First-principles data

orthorhombic K<sub>2</sub>Ni<sub>3</sub>Se<sub>4</sub> (Fddd, No. 70), (0 1 0) face, thickness t = 10.4 Å
functional: DFT-r2SCAN
mean nearest-neighbour distance: 2.503 angstrom
film thickness measured between the outermost atomic centers: 8.807 angstrom
shortest interatomic distance: 2.159 angstrom

Li2TlCl3, (010) film, about 8 Å thick (on the ordered crystal's own axes), with In for the outermost Tl
functional: DFT-PBEsol
mean nearest-neighbour distance: 2.516 angstrom
distance between the outermost atomic planes: 5.251 angstrom
separation between a replacement atom and the closest atom in the rest of the thin film: 3.154 angstrom

Nb<sub>2</sub>Ru, film with its surfaces parallel to the (001) planes, ~10 Å thick, outermost Nb replaced by Al
functional: DFT-PBEsol
mean nearest-neighbour distance: 2.642 angstrom
distance between the outermost atomic planes: 7.441 angstrom
separation between a replacement atom and the closest atom in the rest of the thin film: 2.590 angstrom

Au2Ag3 (Immm), (001) surface, 21.5 Å film
functional: DFT-r2SCAN
mean nearest-neighbour distance: 2.860 angstrom
film thickness measured between the outermost atomic centers: 20.10 angstrom
shortest interatomic distance: 2.811 angstrom

tetragonal ScTaGa (P4/nmm, No. 129), (1 0 0) face, thickness t = 9.7 Å
functional: DFT-r2SCAN
mean nearest-neighbour distance: 2.761 angstrom
film thickness measured between the outermost atomic centers: 7.887 angstrom
shortest interatomic distance: 2.715 angstrom

PrCuSb2 (P4/nmm), (100) surface, 4.3 Å film
functional: DFT-PBEsol
mean nearest-neighbour distance: 2.758 angstrom
film thickness measured between the outermost atomic centers: 3.214 angstrom
shortest interatomic distance: 2.569 angstrom

tetragonal Sc<sub>5</sub>Al<sub>3</sub> (I4/mmm, No. 139), (1 0 0) face, thickness t = 4.3 Å
functional: DFT-r2SCAN
mean nearest-neighbour distance: 2.844 angstrom
film thickness measured between the outermost atomic centers: 3.434 angstrom
shortest interatomic distance: 2.760 angstrom

tetragonal Sc<sub>2</sub>ZrPd (P4/mmm, No. 123), (1 1 0) face, thickness t = 7.0 Å
functional: DFT-r2SCAN
mean nearest-neighbour distance: 2.833 angstrom
film thickness measured between the outermost atomic centers: 4.562 angstrom
shortest interatomic distance: 2.736 angstrom

MgIrRhAl (F-43m), (110) surface, 8.5 Å film
functional: DFT-r2SCAN
mean nearest-neighbour distance: 2.568 angstrom
film thickness measured between the outermost atomic centers: 6.918 angstrom
shortest interatomic distance: 2.546 angstrom

orthorhombic Ga<sub>3</sub>NP<sub>2</sub> (Imm2, No. 44), (0 1 0) face, thickness t = 5.5 Å
functional: DFT-HSE06
mean nearest-neighbour distance: 2.106 angstrom
film thickness measured between the outermost atomic centers: 4.093 angstrom
shortest interatomic distance: 1.970 angstrom

KTlCl2 (R3m), (11-20) surface, 4.3 Å film
functional: DFT-HSE06
mean nearest-neighbour distance: 2.929 angstrom
film thickness measured between the outermost atomic centers: 2.464 angstrom
shortest interatomic distance: 2.905 angstrom

Ba2PtGa (R3m), (11-20) surface, 6.7 Å film
functional: DFT-r2SCAN
mean nearest-neighbour distance: 2.859 angstrom
film thickness measured between the outermost atomic centers: 4.816 angstrom
shortest interatomic distance: 2.455 angstrom

trigonal PtSeTe (P3m1, No. 156), (11-20) face, thickness t = 3.9 Å
functional: DFT-PBEsol
mean nearest-neighbour distance: 2.504 angstrom
film thickness measured between the outermost atomic centers: 2.701 angstrom
shortest interatomic distance: 2.504 angstrom

hexagonal LaRhGa (P-62m, No. 189), (10-10) face, thickness t = 18.4 Å
functional: DFT-r2SCAN
mean nearest-neighbour distance: 2.754 angstrom
film thickness measured between the outermost atomic centers: 17.47 angstrom
shortest interatomic distance: 2.578 angstrom

monoclinic HfZr<sub>3</sub>S<sub>6</sub> (C2/m, No. 12), (0 1 0) face, thickness t = 10.7 Å
functional: DFT-r2SCAN
mean nearest-neighbour distance: 2.514 angstrom
film thickness measured between the outermost atomic centers: 9.095 angstrom
shortest interatomic distance: 2.452 angstrom

monoclinic Co<sub>2</sub>Pt<sub>4</sub>CuAl (Cm, No. 8), (0 1 0) face, thickness t = 4.1 Å
functional: DFT-r2SCAN
mean nearest-neighbour distance: 2.516 angstrom
film thickness measured between the outermost atomic centers: 2.912 angstrom
shortest interatomic distance: 2.339 angstrom